DFT results

Task: estimate the LDA result for In2Al3GaP3As3 in P1 (remark: doubtful: it includes the strain energy of another functional's geometry).
Answer: excess enthalpy over a mechanical mixture of P1 In2Ga4P3As3 and P1 In2Al4P3As3 3.529 meV atom⁻¹

Task: estimate the r2SCAN+SOC result for vanadium at the tungsten position in W3Ru in Pm-3n (1 out of 24).
Answer: substitution energy -0.70 eV

Q: What does SG4 give for V6ZnHgN in I4/mmm (remark: doubtful: it includes the strain energy of another functional's geometry)?
A: The formation energy is -0.29 eV/atom.

Task: estimate the mBEEF result for the (11-20) surface of ScCrAs2 in R-3m (5.6 Å film).
Answer: net magnetic moment μ 0.82 μB/atom